First-principles data

At the mBEEF level, FNa<sub>3</sub>Te (Pm-3m, No. 221) ((001) biaxial strain, ε = -2.4%) shows a ΔE vs. the undeformed cell of 5.481 meV per atom and a half-trace of the in-plane stress tensor (compression negative) of -1.614 GPa.
According to r2SCAN-L, SSc<sub>6</sub>Se<sub>5</sub> (P-62m, No. 189) has a formation energy per atom of -1.75 eV atom⁻¹.